Calculated properties

Task: estimate the r2SCAN+U and HSE06 result for Sr7Mn4O13 [P21/c].
Answer: static k value 14.7